Calculated properties

cubic uranium trisilicide in Pm-3m, ε_biax = +1% in the (001) plane; r2SCAN meta-GGA; density 8.205 g/cm³; mean distance to the nearest neighbour 2.839 Å; shortest distance from U to its first shell of neighbours 2.839 Å; longest distance from U to its first shell of neighbours 2.862 Å; strain normal to the (001) plane -0.623 % [lab value: unstrained USi3 (Pm-3m): density = 8.12 g/cm³ (X-ray)]
cubic VGaF3 in Pm-3m, ε_biax = -1% in the (001) plane; HSE06 hybrid DFT; density 4.205 g/cm³; mean distance to the nearest neighbour 2.228 Å; shortest distance from F to its first shell of neighbours 2.052 Å; longest distance from F to its first shell of neighbours 2.083 Å; strain normal to the (001) plane 0.470 %
Cu2ZnSnSeTe3 in Ama2; r2SCAN meta-GGA; density 5.880 g/cm³; mean distance to the nearest neighbour 2.529 Å; lattice constant a 8.536 Å; lattice constant b 8.493 Å; lattice constant c 12.04 Å; mean distance from the Zn site to its 4 nearest neighbours 2.618 Å
Ti3WO8 in Immm; r2SCAN meta-GGA; density 5.900 g/cm³; mean distance to the nearest neighbour 1.960 Å; lattice constant a 5.927 Å; lattice constant b 6.528 Å; lattice constant c 6.626 Å; mean distance from the W site to its 6 nearest neighbours 1.970 Å
triclinic C6Cl8O4 in P-1; r²SCAN+D3(BJ); density 2.049 g/cm³; mean distance to the nearest neighbour 1.505 Å; lattice constant a 5.715 Å; lattice constant b 6.005 Å; lattice constant c 10.44 Å; mean distance from the Cl site to its first shell of neighbours 1.757 Å
tetragonal ScBi2O4Cl in P4/mmm; GGA-PBEsol; density 7.579 g/cm³; mean distance to the nearest neighbour 2.348 Å; lattice constant a 3.752 Å; lattice constant c 8.754 Å; mean distance from the Sc site to its 8 nearest neighbours 2.262 Å
Pt3SeS3Te2 in P3m1, P3m1 order with 17% unlike pairs; r²SCAN+D3(BJ); density 9.111 g/cm³; mean distance to the nearest neighbour 2.507 Å; lattice constant a 3.757 Å; lattice constant c 30.29 Å
Ba4Pt2AuZn in P-6m2; r2SCAN meta-GGA; density 6.314 g/cm³; mean distance to the nearest neighbour 3.025 Å; lattice constant a 4.666 Å; lattice constant c 16.76 Å; mean distance from the Pt site to its 3 nearest neighbours 2.694 Å
FeCoSi in P3m1; GGA-PBEsol; density 7.481 g/cm³; mean distance to the nearest neighbour 2.364 Å; lattice constant a 3.901 Å; lattice constant c 4.813 Å; mean distance from the Si site to its 14 nearest neighbours 2.561 Å
monoclinic KAuCdS2 in P2/c; r2SCAN meta-GGA; density 5.231 g/cm³; mean distance to the nearest neighbour 2.556 Å; lattice constant a 6.993 Å; lattice constant b 5.407 Å; lattice constant c 7.161 Å; β of the conventional cell 104.7 °
monoclinic Co3IrNi2 in P2/m; r2SCAN meta-GGA; density 11.74 g/cm³; mean distance to the nearest neighbour 2.463 Å; lattice constant a 4.392 Å; lattice constant b 2.540 Å; lattice constant c 6.166 Å; β of the conventional cell 90.65 °
Ba3Sr3Pb2SiGe3 in C2; r2SCAN meta-GGA; density 5.485 g/cm³; mean distance to the nearest neighbour 3.057 Å; lattice constant a 10.15 Å; lattice constant b 12.11 Å; lattice constant c 6.709 Å; β of the conventional cell 101.3 °
hexagonal lanthanum aluminum germanide in P-6m2; GGA-PBEsol; density 5.779 g/cm³; mean distance to the nearest neighbour 2.741 Å; lattice constant a 4.280 Å; lattice constant c 4.320 Å; mean distance from the La site to its 12 nearest neighbours 3.282 Å
TaV2Cr4Mo in Pmmm; r2SCAN meta-GGA; density 9.285 g/cm³; mean distance to the nearest neighbour 2.552 Å; lattice constant a 4.165 Å; lattice constant b 4.226 Å; lattice constant c 5.962 Å; mean distance from the V site to its 8 nearest neighbours 2.574 Å
CsCl-type cobalt monosilicide in Pm-3m, ε_biax = -1.5% in the (001) plane; r2SCAN meta-GGA; density 6.948 g/cm³; mean distance to the nearest neighbour 2.382 Å; shortest distance from Co to its first shell of neighbours 2.382 Å; longest distance from Co to its first shell of neighbours 2.382 Å; strain normal to the (001) plane 1.697 % [lab value: unstrained CoSi (FeSi type, P213): density = 6.506 g/cm³]
orthorhombic Sc2AlN3 in Cmc21; GGA-PBEsol; density 3.628 g/cm³; mean distance to the nearest neighbour 1.964 Å; lattice constant a 10.65 Å; lattice constant b 6.136 Å; lattice constant c 4.453 Å; mean distance from the Sc site to its 4 nearest neighbours 2.137 Å
monoclinic RbSeO2F in P21/m; HSE06 hybrid DFT; density 3.352 g/cm³; mean distance to the nearest neighbour 1.951 Å; lattice constant a 4.659 Å; lattice constant b 6.330 Å; lattice constant c 7.599 Å; β of the conventional cell 107.7 °
rhombohedral MnCr2GeS6 in R3, R3 chemical order, 38% hetero-pairs; r2SCAN meta-GGA; density 3.931 g/cm³; mean distance to the nearest neighbour 2.396 Å; lattice constant a 6.132 Å; lattice constant c 33.00 Å
cubic Ti3AlN in Pm-3m, +1.2% uniaxial deformation along [001]; r2SCAN meta-GGA; density 4.399 g/cm³; mean distance to the nearest neighbour 2.222 Å; shortest distance from N to its first shell of neighbours 2.045 Å; longest distance from N to its first shell of neighbours 2.083 Å; mean transverse strain -0.655 %
SrPbHfNbO6 in P4/nmm; r2SCAN meta-GGA; density 8.092 g/cm³; mean distance to the nearest neighbour 2.189 Å; lattice constant a 5.765 Å; lattice constant c 8.177 Å; mean distance from the Sr site to its 12 nearest neighbours 2.860 Å
orthorhombic W2Nb in Cmcm; r2SCAN meta-GGA; density 15.45 g/cm³; mean distance to the nearest neighbour 2.738 Å; lattice constant a 3.201 Å; lattice constant b 13.64 Å; lattice constant c 4.534 Å; mean distance from the Nb site to its 8 nearest neighbours 2.794 Å
monoclinic Sn3TiS4Se4 in P2/m; r²SCAN+D3(BJ); density 4.930 g/cm³; mean distance to the nearest neighbour 2.568 Å; lattice constant a 6.066 Å; lattice constant b 3.680 Å; lattice constant c 12.80 Å; β of the conventional cell 90.83 °
GaNbCN in P-6m2; r2SCAN meta-GGA; density 7.400 g/cm³; mean distance to the nearest neighbour 2.149 Å; lattice constant a 3.057 Å; lattice constant c 10.46 Å; mean distance from the Ga site to its 6 nearest neighbours 2.185 Å
triclinic C20H8I2Mn2O8S2 in P-1; r²SCAN+rVV10; density 2.353 g/cm³; mean distance to the nearest neighbour 1.250 Å; lattice constant a 8.261 Å; lattice constant b 8.844 Å; lattice constant c 9.409 Å; mean distance from the I site to its first shell of neighbours 2.099 Å
monoclinic tungsten(IV) oxydichloride in C2/m; r²SCAN+rVV10; density 5.946 g/cm³; mean distance to the nearest neighbour 2.166 Å; lattice constant a 12.89 Å; lattice constant b 3.785 Å; lattice constant c 6.426 Å; β of the conventional cell 105.3 ° [lab value: WOCl2 (monoclinic): density = 5.92 g/cm³]
orthorhombic YTaBi2O8 in Cmm2; r2SCAN meta-GGA; density 7.962 g/cm³; mean distance to the nearest neighbour 2.053 Å
tetragonal IrCuHgGa in I-4m2; r2SCAN meta-GGA; density 14.35 g/cm³; mean distance to the nearest neighbour 2.777 Å; lattice constant a 3.948 Å; lattice constant c 7.813 Å; mean distance from the Hg site to its 12 nearest neighbours 2.782 Å
rhombohedral AuSn in R-3m; GGA-PBEsol; density 11.73 g/cm³; mean distance to the nearest neighbour 2.830 Å; lattice constant a 3.791 Å; lattice constant c 10.77 Å; shortest distance from Au to another atom 2.830 Å [lab value: AuSn (δ, P63/mmc): density = 11700 kg/m³]
rhombohedral LaYAl2O6 in R32; r2SCAN meta-GGA; density 5.960 g/cm³; mean distance to the nearest neighbour 1.988 Å; lattice constant a 5.317 Å; lattice constant c 12.90 Å; mean distance from the Y site to its 3 nearest neighbours 2.296 Å
rhombohedral InGaSc5Sb7 in R3m; r2SCAN meta-GGA; density 4.304 g/cm³; mean distance to the nearest neighbour 2.806 Å; lattice constant a 4.579 Å; lattice constant c 80.40 Å; mean distance from the Sc site to its 4 nearest neighbours 2.842 Å
tetragonal CaLaSeS in P4mm; GGA-PBEsol; density 4.814 g/cm³; mean distance to the nearest neighbour 2.868 Å; lattice constant a 4.136 Å; lattice constant c 11.70 Å; mean distance from the La site to its 6 nearest neighbours 2.925 Å
tetragonal KRuF2Cl2 in P4/mmm; r2SCAN meta-GGA; density 3.283 g/cm³; mean distance to the nearest neighbour 2.323 Å; lattice constant a 3.981 Å; lattice constant c 7.951 Å; mean distance from the Ru site to its 4 nearest neighbours 1.990 Å